DFT results

Formula; Space group; System; Method; Remark; Result
C₂N₂NbTi₃; Cmmm; neutral N_C defect, supercell of 32 atoms; r2SCAN; -; mean density of states in a window of roughly ±0.4 eV centred on E_F 0.361 states/eV per atom
SSe₇TaW₃; Cm; Te_Se defect (site 4 of 7), with 7.14% tellurium; HSE06+D3(BJ); doubtful: the cells may differ in a second way, such as a distortion that only some of them made, so their differences needn't come from the stated change; mean density of states in a window of roughly ±0.4 eV centred on E_F 0.120 states/eV per atom
AlSiTa₄; I422; W_Ta defect, 1 out of 16; PBEsol; -; mean density of states in a window of roughly ±0.4 eV centred on E_F 0.627 states/eV per atom
Sc2NO; C2/c; -; LDA; -; mean density of states in a window of roughly ±0.4 eV centred on E_F 0.263 states/eV per atom
O₄TiV; Pnc2; neutral Vac_V defect, supercell of 24 atoms; vdW-DF2; -; "mean density of states in a window of roughly ±0.4 eV centred on E_F 0.251 states/eV per atom; spin polarisation in the vicinity of the Fermi level -27.21 %; total spin magnetic moment of the cell 1 Bohr magnetons; maximum local spin moment 0.302 Bohr magnetons"
Ni₇Sn₈; P2/m; neutral Ni_Sn defect (next to 7 Ni), supercell of 30 atoms; PBEsol; -; mean density of states in a window of roughly ±0.4 eV centred on E_F 0.559 states/eV per atom
As₂In₅N₂Sb; Cm; -; r2SCAN; -; mean density of states in a window of roughly ±0.4 eV centred on E_F 0.115 states/eV per atom
Al₂Co₂Si; P3̄m1; Pb_Al defect, 1 out of 12; r2SCAN+rVV10; -; mean density of states in a window of roughly ±0.4 eV centred on E_F 0.553 states/eV per atom
MoN₈Sc₇; P4/mmm; distant pair; WC; -; mean density of states in a window of roughly ±0.4 eV centred on E_F 0.204 states/eV per atom
YRu2GeC; Cmcm; -; r2SCAN; -; mean density of states in a window of roughly ±0.4 eV centred on E_F 0.570 states/eV per atom
As₃GeRh₆Sr; P6̄m2; Sb_As defect, 1 out of 9; HSE06; -; mean density of states in a window of roughly ±0.4 eV centred on E_F 0.343 states/eV per atom
4H-niobium diselenide; P6̄m2; Zn_Nb defect (site 1 of 3), with 25% zinc; r2SCAN; -; mean density of states in a window of roughly ±0.4 eV centred on E_F 0.620 states/eV per atom
PScTi; P4/nmm; neutral Nᵢ defect, supercell of 48 atoms; HSE06; -; mean density of states in a window of roughly ±0.4 eV centred on E_F 0.550 states/eV per atom
K4PtP2; R-3m; Ba substituting for K (6-fold site), 1 in 16; HSE06; doubtful: a missing or small moment may come from starting with too little spin, or none; mean density of states in a window of roughly ±0.4 eV centred on E_F 0.574 states/eV per atom
Ba₃Cu₄Sb₄; P1̄; Au_Cu defect (3-fold site), 1 out of 12; PBEsol; -; mean density of states in a window of roughly ±0.4 eV centred on E_F 0.276 states/eV per atom
Cu₄LaPt; P6̄m2; Ag_Pt defect, 1 out of 6; PBEsol; -; mean density of states in a window of roughly ±0.4 eV centred on E_F 0.491 states/eV per atom